Computed values

crystal	system	method	remark	change in E<sub>ads</sub> with respect to the pristine surface (positive = less strongly bound) [eV]
CHOH on Ru(0001) with 3.1 Me-amd nm⁻² preadsorbed	1.59 nm² cell, Me-amd: N,N'-dimethylacetamidinate	optB88-vdW//rev-vdW-DF2	the same calculation in rev-vdW-DF2 missed its lab check on clean surfaces; an adsorbed state may be short-lived; the clean surface's cell may differ in width	0.30